Computed values

crystal; symmetry; theory; result
BaBiO₂F; P2₁/m; r²SCAN; "Pugh's ratio B/G 2.19; longitudinal wave speed c_L 3.01 km/s; transverse wave speed c_T 1.61 km/s; average sound speed v_avg 1.79 km/s; Debye temperature (Θ_D) 191 K; theoretical minimum κ_L 0.44 W/(m·K)"
Li₄VI₆F; Cm; r²SCAN+U+rVV10; separation of the two highest valence bands in the VBM spin channel 0.02 eV
RbTlPbO3; P21/m; r²SCAN; atomic volume 21.1 A^3/atom
HfZrSi4; Amm2; r²SCAN; B_0 133 GPa
In₂CrF₅; P1̄; r²SCAN+U; d ln M/d ln V -0.01
BaIn2; P63/mmc; r²SCAN; "rigidity modulus 25.2 GPa; E-modulus 60.4 GPa; ν 0.20; mass density 6.12 g/cm³; bulk modulus 32.4 GPa; elastic anisotropy (universal index) 0.61"
Sc4Rh2In5; P2/m; r²SCAN; "stiffness matrix element C44 46.9 GPa; stiffness matrix element C55 34.4 GPa; stiffness matrix element C66 45.8 GPa; stiffness matrix element C15 -13.4 GPa; stiffness matrix element C25 6.3 GPa; stiffness matrix element C35 2.9 GPa"
BaBiF₇; Pa3̄; r²SCAN shifted to the HSE06 gap; "long-wavelength refractive index 1.64; ε_∞ 2.68; refractive index at a wavelength of 589 nm 1.66; Abbe coefficient 36; direct absorption onset at α = 1 μm⁻¹ 4.39 eV; calculated excess of the optical onset over the energy gap 0.12 eV"
LaYRu₂Sn₂; Cm; r²SCAN; "L* 75; redness (a*) 1; CIELAB b* 3; CIELAB chroma C* 3"
C₁₆H₁₃N₃O₂; P1̄; HSE; "calculated minimum direct band gap 2.82 eV; bandgap calculated with spin–orbit coupling (SOC) 2.80 eV"
SrCu2P2; P4/nmm; r²SCAN; "real dielectric function ε_1(633 nm) 1.7; ε_2 at 633 nm 4.2"
Mg₃RhBi; Pm; r²SCAN; ρλ along the worst axis 56.0 ×10⁻¹⁶ Ω m²